When CuSbOSe [Pmc21, No. 26] is calculated with r²SCAN, the minimum Sb–O interatomic distance is 2.05 Å and the minimum Cu–Se interatomic distance is 2.36 Å.
When SnGa2Au8 [C2/m, No. 12] is calculated with r²SCAN, the R(450 nm) is 67 %, the R(550 nm) is 75 %, the R(633 nm) is 77 % and the R(650 nm) is 77 %.
We ran r²SCAN on Pt2Ti5C3 [R-3m, No. 166] and found that its ε2 at 0.5 eV excluding the intraband (Drude) term is 66, its ε2 at 0.75 eV excluding the intraband (Drude) term is 43, its ε2 at 1 eV excluding the intraband (Drude) term is 27, its ε2 at 1.25 eV excluding the intraband (Drude) term is 23, its ε2 at 1.5 eV excluding the intraband (Drude) term is 20 and its ε2 at 2 eV excluding the intraband (Drude) term is 22.
When InPt2LaSi [P4/nmm, No. 129] is calculated with r²SCAN, the minimum Pt–Si interatomic distance is 2.36 Å, the minimum Pt–In interatomic distance is 2.82 Å and the minimum La–Pt interatomic distance is 3.24 Å.
We ran HSE on SrAl2Sb2O7 [R32] and found that its computed min. direct gap is 4.70 eV, its computed Eg^SOC is 4.37 eV and its computed minimum vertical band gap in the presence of SOC is 4.69 eV.
We ran r2SCAN+rVV10 on ZrY4Sb5 [I4/mmm, No. 139] and found that its computed Eg^SOC is 0.00 eV.
We ran r2SCAN+rVV10 on C26H28N6O4S2 [P-1] and found that its minimum H–N interatomic distance is 1.03 Å, its minimum C–H interatomic distance is 1.08 Å, its minimum C–O interatomic distance is 1.23 Å, its minimum C–N interatomic distance is 1.33 Å, its shortest C–C bond length is 1.38 Å and its minimum O–S interatomic distance is 1.51 Å.
We ran r²SCAN on MgFeIr6 [P4/mmm] and found that its minimum Fe–Ir interatomic distance is 2.68 Å, its shortest Ir–Ir bond length is 2.68 Å and its minimum Mg–Ir interatomic distance is 2.71 Å.
When Sn3InSc2 [I41/amd, No. 141] is calculated with r²SCAN, the plasma energy ħω_p is 4.29 eV, the Fermi velocity vF (rms) is 6.30 ×10⁵ m/s, the ρ0λ product is 18.3 ×10⁻¹⁶ Ω m², the smallest principal plasma frequency is 2.61 eV, the maximum plasma energy ħω_p is 4.92 eV and the ρλ along the most favorable axis is 14.1 ×10⁻¹⁶ Ω m².
When VMnF4 [Cmmm, No. 65] is calculated with r2SCAN+U, the magnetic Curie temperature is 28 K, the mean-field transition temperature TMF is 37 K, the Weiss temperature is -25 K, the magnon bandwidth is 6.0 meV, the magnon stiffness constant D is 43 meV Å² and the exchange stiffness coefficient is 0.44 pJ/m.
When Sr6N3I2Cl [P-3m1, No. 164] is calculated with r2SCAN+rVV10, the heat of formation is -1.48 eV/atom.
When Rh2La2Sr [C2/m, No. 12] is calculated with r²SCAN, the small-sphere absorption in water over the 400–700 nm range is 16 μm²/μm³ and the small-sphere absorption in water over the 700–1350 nm range is 6.2 μm²/μm³.